LAK on r2SCAN geometries predicts that an O atom (bonded to 1 In and 3 Zn; 2.74 Å from the defect) at an O vacancy holding two H (charge 0; as two H on metals; the missing O was bonded to 1 In and 3 Zn; nearest metals Zn at 1.9 Å, Zn at 2.1 Å, Zn at 2.2 Å, In at 2.3 Å and Zn at 3.0 Å) in amorphous indium-zinc oxide (1:3 In:Zn) (remark: such values missed their lab check; a learned potential made the glass) has a ¹⁷O QCC (C_Q) of -1.97 MHz. rev-vdW-DF2 predicts that SiClI₃* → SiClI₂* + I* on the Si-terminated tetragonal MoSi₂(112) surface (remark: this method missed its lab check; the saddle is mainly another motion than the bond's breaking; further bonds break past the saddle) has a transition-state energy relative to the gas-phase reactant of -1.89 eV. r2SCAN+rVV10 gives Mo_5 cluster on graphene (unreacted with the surface) (remark: this method missed its lab check) an energy of the heaped or upright form less the flat-lying form of -1.88 eV. r2SCAN+rVV10 gives a rutile (001) TiO₂/HfO₂ SL (3 and 1 cation planes in turn, stress-free, space group Imma, the ideal rutile cell's axes a ≤ b) (remark: this method missed its lab check; undoped rutile TiO2 comes out much too soft) a polar soft-mode frequency ωSM along a of 173 cm^-1, a soft-mode frequency ωs in the b direction of 173 cm^-1, a soft TO mode frequency for E ∥ c of 59 cm^-1, a soft-mode fraction of the ionic dielectric tensor component ε_ion,aa of 0.69, a relative weight of the soft mode in the phonon part of the permittivity (E ∥ b) of 0.69 and a soft-mode dielectric strength normalised to the sum over all polar phonons (E ∥ c) of 0.68. r2SCAN gives a suspended 1.17 nm diameter [100]-oriented nanowire of cubic Ir-Al compound IrAl in Pm-3m (24-atom Al₁₂Ir₁₂ repeat unit) (remark: this method missed its lab check on elements' work functions) a work function of 4.58 eV. ωB97M-V/SMD//B3LYP-D4 gives the reaction in which HF₂⁻, accompanied by NH₄⁺, splits the Si–N bond of the silicon nitride model fragment Si(NH₂)₂F-NHSiH₃ in an aqueous medium (3 additional explicit water molecules, 1 M preassociated etchant, associative pathway) (remark: this method missed its lab check; probably overstates the barrier, as another protonated group would leave first; another path, with a much lower barrier, may be taken instead; ωB97M-V's Si-N barriers are far below those from measured etch rates) a Gibbs free energy of activation ΔG‡ at 25 °C for the greatest climb from the reactants or any previously reached minimum of 58.1 kJ mol⁻¹ and a decadic logarithm of the Eyring–Polanyi rate per bond in s⁻¹ at 25 °C with the pre-formed etchant complex at 1 mol dm⁻³ of 2.6. PW6B95-D3(BJ)//ωB97X-D3(BJ) gives the reactant complex of the gas-phase abstraction ScBr3 + SiH3 → ScBr2 + SiH3Br (doublet) (remark: not checked against measurements) a H_rel (298 K, separated reactants as zero) of -56.8 kJ mol⁻¹. PBEsol gives Ge on B's site in zinc-blende BP in F-43m (charge +1) (remark: from a small supercell, whose images affect the defect strongly) an onsite force constant Φii of the germanium atom along any direction of 21.9 eV/Å². LDA predicts that MgO:Be (rock salt, 4 Be_Mg in 16 f.u.) (one quasi-random supercell, film orientation: (001), biaxial strain: 0%, space group: P1, pseudocubic axes: a ≤ b) (remark: the same calculation in PBEsol on the r2SCAN+rVV10 structure missed its lab check) has an aa component of the electronic dielectric tensor of 3.14, an ion-clamped dielectric constant along b of 3.15 and a high-frequency relative permittivity parallel to the c axis of 3.14. PBE0-D3(BJ)//ωB97X-D3(BJ) gives the gas-phase dissociation IrCp(CO)(OH2) → IrCp(OH2) + CO (remark: not checked against measurements; a ground state's spin is unsure) a BDE at 0 K of 3.04 eV. r2SCAN+rVV10//rev-vdW-DF2 gives the reaction Mo(PF3)6(g) + 6 H2O2(g) → Mo(s) + 6 POF3(g) + 6 H2O(g) (remark: this method missed its lab check, putting depositions too far uphill) a reaction energy from total electronic energies of -21.28 eV, a ΔG_rxn (200 °C, each gas at 1 bar) of -24.76 eV, a ΔG_rxn (300 °C, each gas at 1 bar) of -25.43 eV and a ΔG_rxn (400 °C, each gas at 1 bar) of -26.07 eV. PBEsol + transition-state theory with r2SCAN vibrations gives the point defect Alᵢ in hexagonal Al-Y compound Al₃Y in P6₃/mmc (remark: the same calculation in r2SCAN missed its lab check on diffusion in compounds) a lg D of the migrating defect in the [001] direction (c axis), D in cm² s⁻¹, 300 °C of -5.1. PBEsol on rescaled r2SCAN geometries predicts that a free-standing 2.93 nm thick (100) film of PtAl in P213 (24 atomic layers, both faces Al/Pt-terminated and cut 0.92 Å above the next Al/Pt layer, 300 K, current along the less conductive in-plane <100> axis) (remark: not checked against measurements) has a ballistic conductance per width G/W at -0.2 eV relative to the Fermi level of 10.6 G₀/nm, a ballistic conductance per width G/W at -0.1 eV relative to the Fermi level of 7.43 G₀/nm, a ballistic conductance per width G/W at +0.1 eV relative to the Fermi level of 6.61 G₀/nm and a ballistic conductance per width G/W at +0.2 eV relative to the Fermi level of 7.21 G₀/nm. ωB97M-V/SMD//B3LYP-D4 predicts that the cleavage of the Ge-H bond in Ge(GeH₃)₂(OH)-H (Ge cluster model) by aqueous HF₂⁻ (3 extra explicit H2O, [etchant] = 1 M, associative pathway) (remark: this method missed its lab check; ωB97M-V's barriers for Ge and SiGe are far above those from measured etch rates) has an in vacuo electronic energy contribution to the free energy of activation at 25 °C of -0.1 kJ mol⁻¹, a ΔΔG‡_solv (continuum model, 25 °C) of 57.7 kJ mol⁻¹, a zero-point correction to the Gibbs free energy barrier at 25 °C of 3.4 kJ mol⁻¹, a thermal correction to ΔH‡ at 25 °C (ZPE not included) of 0.3 kJ mol⁻¹ and a −TΔS‡ at 25 °C of 55.0 kJ mol⁻¹. HSE06-D3(BJ)//r2SCAN+rVV10 predicts that the reaction O-H* + Ru(PhEt)(Et-chd) → O-Ru(PhEt)(Et-chd·H)* (Ru(PhEt)(Et-chd) = (1-ethyl-1,4-cyclohexadiene)(ethylbenzene)ruthenium) on a-TiO₂ with an OH site density of 4.1 sites/nm² (1.46 nm² surface unit cell) (remark: r2SCAN+rVV10 missed its lab check on barriers; a higher saddle may lie on the way; a lower path may exist; one patch of a glass that a learned potential made; the saddle covers only part of the step) has an apparent activation energy relative to the separated reactants of -0.85 eV. PBE0-D3(BJ)//ωB97X-D3(BJ) gives the gas-phase oxidative addition Ir(acac)(cod) + NH3 → IrH(acac)(NH2)(cod) (acac: acetylacetonate, cod: 1,5-cyclooctadiene) (remark: the same calculation in ωB97M-V missed its lab check on transition metals' reaction enthalpies; a species has a lower, rearranged form) a ΔH of reaction at 298 K of 58.1 kJ mol⁻¹. LAK on r2SCAN geometries gives heavily tellurium-doped GaN (P63mc, 2.78% of the nitrogen replaced, 1.2×10²¹ dopant atoms/cm³) (regularly spaced neutral dopants, constrained to the pristine r2SCAN cell, no SO coupling) (remark: not checked against measurements) a rigid-band Fermi level above the CBM of the pristine host at the same electron density of 1.299 eV and a Fermi-level DOS of the undoped crystal in the rigid-band approximation (RBA) at the same electron density n of 2e+21 per eV per cm³. HSE06 ΔSCF on r2SCAN+rVV10 geometries predicts that a Cl atom (in C3H7Cl2Si; bonded to Si, and to Zr of the surface; Cl-Si 2.20 Å, Cl-surface Zr 2.74 Å) of reacted Si(nPr)Cl3 (split into C3H7Cl2Si (on O and Zr) and Cl (on Zr)) on hydroxylated (-111) surface of monoclinic ZrO₂ with 4.5 bridging OH groups per nm² (at a coverage of 0.75/nm²) (remark: its lab check passed, but had no case like this; other products may be lower) has a Cl 2p3/2 BE (vs. E_vac of the adsorbate-free surface, one-point calibration to experiment) of 204.39 eV. PBEsol on HSE06 geometries predicts that the Hᵢ-Feᵢ complex in diamond cubic silicon in Fd-3m (charge +1, spin 1, about Cs symmetry, nucleus: Si with 1 H at 1.72 Å, 1 Fe at 2.30 Å and 4 Si at 2.35 to 2.55 Å, 2.3 Å from the atom with the most spin) (remark: the isotropic part lacks core polarization) has an isotropic hyperfine constant a(²⁹Si) of 17.3 MHz and a b(²⁹Si) (A∥ = a + 2b) of -2.42 MHz. r2SCAN predicts that an O atom (bonded to 2 Ga and 1 Zn; to 2 Ga and 2 Zn without the defect; 2.59 Å from the defect) at interstitial H (charge -1; as H on metal; nearest metals Zn at 1.6 Å, Ga at 2.6 Å, Ga at 2.7 Å, Ga at 3.1 Å and Ga at 3.1 Å) in amorphous In-Ga-Zn oxide (In:Ga:Zn = 2:3:1) (remark: not checked against measurements; a learned potential made the glass; usually not the lowest form at this charge; without the cell's charged background, about 0.2 eV higher per unit of positive charge; with the core hole its sign may differ) has an initial-state O 1s core-level binding energy shift relative to the O average in the defect-free film of 0.10 eV and an initial-state ΔBE(O 1s) vs. the same atom without the defect of -0.61 eV. HSE06 predicts that V_O defect in the interface region of a-HfO₂ on a-In₃GaZn₂O₈ (d = 3.4 Å from interface 1 into a-HfO₂, local coordination 3 × Hf) (remark: one site in one model) has a spin-only total magnetic moment of the supercell, charge state 0 of 0.00 Bohr magnetons and a shortest Hf···Hf separation across the vacancy, charge state 0 of 3.17 angstrom. HSE06 gives substitutional N at the O site in low-density amorphous InGaZnO₄ (ρ = 5.24 g/cm³) (remark: a learned potential made the glass; not checked against measurements, and a related check on crystals missed) a standard deviation of the (+1/-1) charge transition level over sites of 0.23 eV and a site-to-site spread (1σ) in the (+1/-1) defect level position above Ev of 0.24 eV. r2SCAN + T-matrix and Boltzmann transport predicts that the point defect Cᵢ in α-aluminum oxide in R-3c (+4 charge state, 1 × 10²⁰ defects per cm³, at 300 K within the relaxation time approximation, excluding scattering by free carriers) (remark: this method missed its lab check on dopants that give free carriers; the defect's scattering is probably a little low) has a frequency below which phonons carry 50% of the heat of 3.9 THz and a phonon mean-free-path threshold below which 50% of heat conduction occurs of 80 nm. r2SCAN+rVV10 predicts that a 5-atom Cu cluster on α-cristobalite SiO2(101) with 2.4 OSiMe3 and 2.4 OH per nm² (lowest heaped or upright form) (remark: may include a change of the surface itself; an atom lies within the surface) has a smallest Cu-Cu separation within the cluster of 2.27 angstrom, a shortest interatomic distance to H in the surface of 1.87 angstrom, a net Bader charge of the cluster of 0.08 e, a Σm_Hirshfeld over the cluster atoms (spin only) of 0.8 Bohr magnetons and a metal–support adhesion energy of the whole cluster, with the free cluster held in its adsorbed shape (positive if bound) of 2.09 eV. r2SCAN gives polar o-ZrO₂ with 6.25% of the cations replaced by Mg and 3.12% of the O sites left vacant as compensation (stress-free, one Zr₃₀Mg₂O₆₂ SQS, homogeneous ferroelectric reversal, oxygen shifting across the cation planes via the Pbcm phase) (remark: the same calculation in r2SCAN+rVV10 missed its lab check; real films switch at far lower fields) an intrinsic coercive field from the maximum slope of the switching path, forward of 21.9 MV/cm and an intrinsic coercive field from max. dE/dP along the path, backward switching of 12.9 MV/cm. HSE06 ΔSCF on r2SCAN+rVV10 geometries gives a surface Hf atom (bonded to 7 O, and to F of the adsorbate; 1.9 Å below the adsorbate-free surface's top heavy atom) beside intact adsorbed MoF6 on hydroxylated monoclinic HfO₂ (-111) facet with 2.3 terminal OH and 2.3 μ-OH groups per nm² (at a coverage of 0.76/nm²) (remark: its lab check passed, but had no case like this; partly dissociated, with a bond stretched by over 18%; less sure for a transition metal in a compound) a Hf 4f7/2 binding energy shift relative to the substrate peak of 0.45 eV. PBE0-D3(BJ)//ωB97X-D3(BJ) gives the gas-phase dissociative ionization e⁻ + SnFI → SnF + I⁺ + 2 e⁻ (remark: not checked against measurements) a thermochemical threshold at 0 K of 13.20 eV. HSE06-D3(BJ)//r2SCAN+rVV10 with a ωB97M-V cluster correction predicts that the reaction SiHCl3(g) → SiHCl2* + Cl* (dissociative adsorption; SiHCl2 goes to the Ge atom and Cl to the Si atom) at the two atoms of one dimer (bare Si and bare Ge) on H-precovered Si₀.₅Ge₀.₅(001)-(2×1), reaction site excepted, under −2.0% epitaxial strain to match Si (surface cell area 2.36 nm²) (remark: not checked against measurements; one random arrangement of the alloy) has an E_ads before reaction (negative = bound) of -0.60 eV and a reaction energy relative to the separated reactants of -2.29 eV. r2SCAN predicts that Co on Si's site in NiSi2 in Fm-3m (remark: not checked against measurements; the real crystal may never be dilute in its defects; its electronic state is unsure) has a relative formation energy of Co (most stable site = 0) under extreme Ni-rich conditions, at which a native defect forms at no energy cost of 1.40 eV, a relative formation energy of Co (most stable site = 0) under extreme Si-rich conditions, at which a native defect forms at no energy cost of 3.64 eV and a relative formation energy of Co (most stable site = 0) at chemical potentials midway between the two limits of 2.52 eV. r2SCAN-D4//PBE0-D3(BJ) predicts that the gas-phase reaction Al(C2H5)F2 → Al(C2H5)F + F (remark: not checked against measurements) has a molar reaction enthalpy at 298 K of 644.5 kJ mol⁻¹. HSE06 (relaxed in HSE06) predicts that oxygen interstitial defect in amorphous In-Ga-Zn oxide of metal composition In:Ga:Zn = 1:3:6 (at a site where it rests at charge 0 as a peroxide ion, with O bonded to Ga at 2.25 Å, In at 2.27 Å, and O bonded to Ga at 1.92 Å, Zn at 2.03 Å, Zn at 2.27 Å) (remark: a learned potential made the glass; not checked against measurements, and a related check on crystals missed; one site in one model) has an effective electron correlation energy (U) of -0.56 eV. r2SCAN gives substitutional N on the O site in amorphous Ga-Zn-O (Ga:Zn = 2:1) (in place of an O atom that had three Ga nearest neighbors at 1.84, 1.86 and 1.89 Å) (remark: a learned potential made the glass; not checked against measurements, and a related check on crystals missed; a single hole may be bound too weakly; one site in one model) an effective electron correlation energy (U) of 0.67 eV.